DFT (r2SCAN) gives LaAgAl3 (space group Cmcm) an interband contribution to ε_2 at 3 eV of 16 and an interband contribution to ε_2 at 5 eV of 7.4. DFT (r2SCAN) predicts that AuNi4Tm (space group F-43m) has an interband contribution to ε_2 at 0.5 eV of 68, an interband contribution to ε_2 at 0.75 eV of 51, an interband contribution to ε_2 at 1 eV of 56, an interband contribution to ε_2 at 1.25 eV of 41, an interband contribution to ε_2 at 1.5 eV of 39 and an interband contribution to ε_2 at 2 eV of 24. DFT (r2SCAN) gives Zr3Mn2Al (space group P4/mmm) an interband contribution to ε_2 at 0.5 eV of 62, an interband contribution to ε_2 at 0.75 eV of 47, an interband contribution to ε_2 at 1 eV of 41, an interband contribution to ε_2 at 1.25 eV of 35, an interband contribution to ε_2 at 1.5 eV of 41 and an interband contribution to ε_2 at 2 eV of 24. DFT (r2SCAN) predicts that TiCuZn (space group P4/nmm) has an interband contribution to ε_2 at 0.5 eV of 37, an interband contribution to ε_2 at 0.75 eV of 55, an interband contribution to ε_2 at 1 eV of 31, an interband contribution to ε_2 at 1.25 eV of 27, an interband contribution to ε_2 at 1.5 eV of 34 and an interband contribution to ε_2 at 2 eV of 31. r2SCAN+rVV10 predicts that ScDySb (space group P4/nmm) has an interband contribution to ε_2 at 0.5 eV of 22, an interband contribution to ε_2 at 0.75 eV of 19, an interband contribution to ε_2 at 1 eV of 21, an interband contribution to ε_2 at 1.25 eV of 16, an interband contribution to ε_2 at 1.5 eV of 13 and an interband contribution to ε_2 at 2 eV of 11. DFT (r2SCAN) gives ScMg2Pd2Zn2 (space group C2/m) an interband contribution to ε_2 at 0.5 eV of 30, an interband contribution to ε_2 at 0.75 eV of 20, an interband contribution to ε_2 at 1 eV of 23, an interband contribution to ε_2 at 1.25 eV of 25, an interband contribution to ε_2 at 1.5 eV of 36 and an interband contribution to ε_2 at 2 eV of 18. DFT (r2SCAN) predicts that La3Ag2Zn2 (space group Immm) has an interband contribution to ε_2 at 0.5 eV of 90, an interband contribution to ε_2 at 0.75 eV of 66, an interband contribution to ε_2 at 1 eV of 48, an interband contribution to ε_2 at 1.25 eV of 36, an interband contribution to ε_2 at 1.5 eV of 29 and an interband contribution to ε_2 at 2 eV of 13. r2SCAN+rVV10 predicts that La5S7 (space group C2/m) has an interband contribution to ε_2 at 0.5 eV of 2.8, an interband contribution to ε_2 at 0.75 eV of 5.0, an interband contribution to ε_2 at 1 eV of 3.3, an interband contribution to ε_2 at 1.25 eV of 2.0, an interband contribution to ε_2 at 1.5 eV of 0.60 and an interband contribution to ε_2 at 2 eV of 0.43. r2SCAN+U gives MnSrAsO6 (space group P312) an interband contribution to ε_2 at 0.5 eV of 12, an interband contribution to ε_2 at 0.75 eV of 10, an interband contribution to ε_2 at 1 eV of 6.5, an interband contribution to ε_2 at 1.25 eV of 4.1, an interband contribution to ε_2 at 1.5 eV of 0.95 and an interband contribution to ε_2 at 2 eV of 0.24. DFT (r2SCAN) predicts that Rh6EuSi4 (space group P-6m2) has an interband contribution to ε_2 at 3 eV of 14 and an interband contribution to ε_2 at 5 eV of 8.3. DFT (r2SCAN) predicts that Zn4CuMg5 (space group P4/mmm) has an interband contribution to ε_2 at 3 eV of 5.6 and an interband contribution to ε_2 at 5 eV of 1.7. DFT (r2SCAN) predicts that Sn4Pt2CaSr (space group Amm2) has an interband contribution to ε_2 at 3 eV of 14 and an interband contribution to ε_2 at 5 eV of 6.5. DFT (r2SCAN) predicts that Al3Pd4Zr (space group R-3m) has an interband contribution to ε_2 at 3 eV of 11 and an interband contribution to ε_2 at 5 eV of 7.4. DFT (r2SCAN) predicts that In5S8 (space group F-43m) has an interband contribution to ε_2 at 0.5 eV of 7.5, an interband contribution to ε_2 at 0.75 eV of 2.5, an interband contribution to ε_2 at 1 eV of 1.6, an interband contribution to ε_2 at 1.25 eV of 1.2, an interband contribution to ε_2 at 1.5 eV of 0.41 and an interband contribution to ε_2 at 2 eV of 0.57. DFT (r2SCAN) predicts that Rh5MnSc2B2 (space group P4/mbm) has an interband contribution to ε_2 at 3 eV of 14 and an interband contribution to ε_2 at 5 eV of 11. DFT (r2SCAN) gives Pd2Ge (space group P4/nmm) an interband contribution to ε_2 at 0.5 eV of 36, an interband contribution to ε_2 at 0.75 eV of 43, an interband contribution to ε_2 at 1 eV of 47, an interband contribution to ε_2 at 1.25 eV of 40, an interband contribution to ε_2 at 1.5 eV of 35 and an interband contribution to ε_2 at 2 eV of 20.